DFT results

WNbO5 in I4mm, no. 107 / PW91 / density of states within about 0.2 eV of the Fermi energy: 0.275 states/eV per atom
NbW2Ta2C5 in C2, no. 5, P = 8 GPa / DFT-PBEsol / density of states within about 0.2 eV of the Fermi energy: 0.574 states/eV per atom
ordered Cu3Sn0.5Si0.5 in Pmm2, no. 25 / DFT-PBE / density of states within about 0.2 eV of the Fermi energy: 0.243 states/eV per atom
C2Si3 in C2/m / DFT (LDA) / density of states within about 0.2 eV of the Fermi energy: 0.123 states/eV per atom
Pb5C4Ge in P3m1, no. 156, P = 1 GPa / DFT (r2SCAN) / density of states within about 0.2 eV of the Fermi energy: 0.220 states/eV per atom
tantalum(IV) selenide (TaSe2) in P63/mmc, no. 194, in the unit cell of TaS2 / PBE+D3(BJ) / density of states within about 0.2 eV of the Fermi energy: 0.825 states/eV per atom
Ti2TaNbN4 in R3m, -1.6% biaxial strain in the (0001) plane / DFT (r2SCAN) / density of states within about 0.2 eV of the Fermi energy: 0.424 states/eV per atom / strain energy E_s: 7.506 meV/atom / mean biaxial stress (tension positive): -7.342 GPa
NbSSe, freestanding sheet / WC+SOC / density of states within about 0.2 eV of the Fermi energy: 0.916 states/eV per atom
ordered Si0.5Ge0.5 in P63/mmc, no. 194 / DFT (LDA) / density of states within about 0.2 eV of the Fermi energy: 0.356 states/eV per atom / isotropic shear modulus μ (Hill approximation): 32.41 GPa / modulus of elasticity (Hill average): 86.22 GPa / E − E(Imm2): 337.2 meV/atom
NbW2Al in Fm-3m / AM05 / density of states within about 0.2 eV of the Fermi energy: 0.864 states/eV per atom / Fermi velocity averaged over the Fermi surface: 4.643 10⁵ m/s
Ni3IrSi4 in Pm, no. 6 / DFT (LDA) / density of states within about 0.2 eV of the Fermi energy: 0.269 states/eV per atom
Zr2CN in R-3m, no. 166, in the unit cell of Ti2CN / DFT (r2SCAN) / density of states within about 0.2 eV of the Fermi energy: 0.198 states/eV per atom / Fermi velocity averaged over the Fermi surface: 9.780 10⁵ m/s